DFT-r2SCAN run on BaPt₂InGa (P4/nmm, tetragonal) finished: quadrupole coupling size (In) = 19.9 MHz, highest NQR line (In) = 3.32 MHz, field gradient Vzz (Ga) = -3.69 ×10²¹ V/m², field gradient's asymmetry (Ga) = 0.00, quadrupole coupling size (Ga) = 15.2 MHz, highest NQR line (Ga) = 7.62 MHz
DFT-r2SCAN run on LaRuPO (P4/nmm, tetragonal) finished: quadrupole coupling size (Ru) = 57.0 MHz, highest NQR line (Ru) = 17.1 MHz, field gradient Vzz (P) = -2.63 ×10²¹ V/m², field gradient's asymmetry (P) = 0.00, field gradient Vzz (O) = 0.81 ×10²¹ V/m², field gradient's asymmetry (O) = 0.00
DFT-r2SCAN run on SrPt₂In (R3̄m, rhombohedral) finished: quadrupole coupling size (In) = 412 MHz, highest NQR line (In) = 68.7 MHz
r2SCAN+U run on Rb2La2PuO6 (C2/m) finished: quadrupole coupling size (La) = 120 MHz, highest NQR line (La) = 25.7 MHz
DFT-r2SCAN run on TiNi₄Ga₃ (P4/mmm, tetragonal) finished: quadrupole coupling size (Ni) = 4.60 MHz, highest NQR line (Ni) = 2.31 MHz
r2SCAN+U+rVV10 run on MnMoTeO6 (P21212) finished: quadrupole coupling size (Mo) = 4.74 MHz, highest NQR line (Mo) = 1.32 MHz, field gradient Vzz (Te) = -50.7 ×10²¹ V/m², field gradient's asymmetry (Te) = 0.66
DFT-r2SCAN run on Zr₆O₂N (Pnnm, orthorhombic) finished: quadrupole coupling size (N) = 0.314 MHz, highest NQR line (N) = 0.276 MHz
DFT-r2SCAN run on ordered Zr₀.₅Ti₀.₅O₂ (P2₁2₁2, orthorhombic) finished: quadrupole coupling size (Ti) = 27.7 MHz, highest NQR line (Ti) = 5.94 MHz
r2SCAN+U run on CaCo₂O₂(PO₄)₂ (Fddd, orthorhombic) finished: quadrupole coupling size (Co) = 131 MHz, highest NQR line (Co) = 25.9 MHz, field gradient Vzz (P) = 1.77 ×10²¹ V/m², field gradient's asymmetry (P) = 0.52
DFT-r2SCAN run on Ca₂Rh₄ZnSn₃ (P4̄m2, tetragonal) finished: quadrupole coupling size (Zn) = 4.84 MHz, highest NQR line (Zn) = 1.45 MHz
DFT-r2SCAN run on AlHf₄N₂S (P6̄m2, hexagonal) finished: quadrupole coupling size (N) = 0.022 MHz, highest NQR line (N) = 0.016 MHz, field gradient Vzz (S) = 5.67 ×10²¹ V/m², field gradient's asymmetry (S) = 0.00, quadrupole coupling size (S) = 9.52 MHz, highest NQR line (S) = 4.76 MHz
DFT-r2SCAN run on Eu₂AmTaO₆ (P2₁/c, monoclinic) finished: quadrupole coupling size (Ta) = 354 MHz, highest NQR line (Ta) = 69.2 MHz
DFT-r2SCAN run on Ti₆C₃ON₂ (C2/m, monoclinic) finished: quadrupole coupling size (N) = 0.144 MHz, highest NQR line (N) = 0.139 MHz
DFT-r2SCAN run on Sc₂RuPt (P4/mmm, tetragonal) finished: quadrupole coupling size (Ru) = 28.4 MHz, highest NQR line (Ru) = 8.52 MHz
r2SCAN+rVV10 run on ordered LiI₀.₅Br₀.₅ (P3m1, trigonal) finished: quadrupole coupling size (Br) = 21.7 MHz, highest NQR line (Br) = 10.9 MHz
DFT-r2SCAN run on MgNiIr₂B (P4/mmm, tetragonal) finished: quadrupole coupling size (Ni) = 9.30 MHz, highest NQR line (Ni) = 4.65 MHz, field gradient Vzz (B) = 0.55 ×10²¹ V/m², field gradient's asymmetry (B) = 0.00, quadrupole coupling size (B) = 0.536 MHz, highest NQR line (B) = 0.268 MHz
DFT-r2SCAN run on Hf₄Co₂IrCu (R3̄m, rhombohedral) finished: quadrupole coupling size (Cu) = 1.08 MHz, highest NQR line (Cu) = 0.540 MHz
DFT-r2SCAN run on CaMg₁₄Al (Amm2, orthorhombic) finished: quadrupole coupling size (Al) = 6.76 MHz, highest NQR line (Al) = 2.03 MHz
DFT-r2SCAN run on MnNiPtZn (I4̄m2, tetragonal) finished: quadrupole coupling size (Ni) = 9.57 MHz, highest NQR line (Ni) = 4.78 MHz, field gradient Vzz (Zn) = -1.02 ×10²¹ V/m², field gradient's asymmetry (Zn) = 0.00, quadrupole coupling size (Zn) = 3.02 MHz, highest NQR line (Zn) = 0.906 MHz
r2SCAN+rVV10 run on Cs2K3NaI6 (C2/m) finished: quadrupole coupling size (Na) = 0.615 MHz, highest NQR line (Na) = 0.318 MHz
DFT-r2SCAN run on Sr₂CaMg₅ (I4/mmm, tetragonal) finished: quadrupole coupling size (Ca) = 0.202 MHz, highest NQR line (Ca) = 0.043 MHz
DFT-r2SCAN run on Hf₂Zr₂C₃ (C2/m, monoclinic) finished: quadrupole coupling size (Zr) = 33.0 MHz, highest NQR line (Zr) = 9.90 MHz
r2SCAN+rVV10 run on CdI2-type HfS₂ finished: quadrupole coupling size (S) = 0.699 MHz, highest NQR line (S) = 0.349 MHz
r2SCAN+rVV10 run on Ca₄La₂Sb₃O₂ (I4/mmm, tetragonal) finished: quadrupole coupling size (La) = 58.4 MHz, highest NQR line (La) = 12.5 MHz, field gradient Vzz (O) = -1.31 ×10²¹ V/m², field gradient's asymmetry (O) = 0.00, quadrupole coupling size (O) = 0.813 MHz, highest NQR line (O) = 0.244 MHz